First-principles data

compound; space group; system; theory; remark; ΔE vs. lowest-energy terrace site [eV]
Cu; #225; B adatom on the (100) surface, unreconstructed vicinal (9 -1 1), [011] step edges, 11.4 Å wide terraces, linear coverage of one B per 7.6 Å of step, step site with 2 foot Cu and 2 terrace Cu neighbours; DFT-PBEsol; not checked against measurements; -0.04